Simulation summary

formula; space group; measured; functional; result
cubic PtBe; Pm-3m; -; r2SCAN; volume per atom 11.3 Å^3/atom
orthorhombic iron disilicide; -; thermal conductivity 12 W/(m K) (ceramic, 293 K); Boltzmann equation in r2SCAN; "proportion of κ_L due to wave-like phonon tunnelling at 300 K (Boltzmann equation, r2SCAN) 3.00 %; κ_ph anisotropy (most conductive over least conductive direction) at T = 300 K in r2SCAN 1.02; κ_lat along the lowest-conductivity axis (T = 300 K, r²SCAN) 26.59 W/m·K; mode-averaged phonon linewidth normalized by frequency at 300 K with the r2SCAN meta-GGA 0.3 %; average lattice thermal conductivity at 300 K from the Boltzmann transport equation with r2SCAN 26.91 W/m·K"
orthorhombic Ca3Sn2O7; Cmc2_1; -; G₀W₀@r2SCAN; calculated minimum direct gap minus fundamental gap from G0W0, excluding exciton binding 0.06 eV
orthorhombic HoIn2; Cmmm; -; phonons alone in r2SCAN, at 300 K; r2SCAN electron mean free path at 300 K 8.6 nm